Computed values

Calculations on the point defect In_Nb in NbMoS4 (space group P-6m2) (1 out of 4) with DFT-r2SCAN (remark: doubtful: it includes the strain energy of another functional's geometry) yield a ΔE_sub of 4.10 eV.
Calculations on the point defect Co_Pt in Cu3Au-type PtNi3 (1 out of 8) with DFT-PBE yield a ΔE_sub of 0.40 eV.
With SevenNet-0 (machine-learned potential), we obtain for the point defect Ni_Pd in PdPb2 (space group I4/mcm) (1 out of 8) a ΔE_sub of 0.92 eV.
With DFT-PBE, we obtain for the point defect In_Ge (next to 4 Ge) in SnGe2 (space group P3m1) (1 out of 16) (remark: doubtful: it includes the strain energy of another functional's geometry) a ΔE_sub of 0.17 eV.